r2SCAN+rVV10 with independent particles and r2SCAN+rVV10's gap, where absorption reaches 1 per μm gives MgIn2SnP4 (I-42m) an absorption onset (α = 1 μm⁻¹) of 1.51 eV.

r2SCAN+rVV10 with independent particles and r2SCAN+rVV10's gap, where absorption reaches 1 per μm gives Sn2SeI2 (R-3m, No. 166) an absorption onset (α = 1 μm⁻¹) of 1.48 eV.